Computed values

SevenNet-0 (machine-learned potential) gives Cu1 Mn1 Na1 Se1 Te1 in P3m1 (3 + 3 superlattice) a cell volume per atom of 23.7 Å³/atom.
DFT (PBEsol) predicts that Co2 Nb1 Ta2 Ti2 W1 in P-4m2 (1 + 1 superlattice) has a bulk modulus B0 of 205 GPa.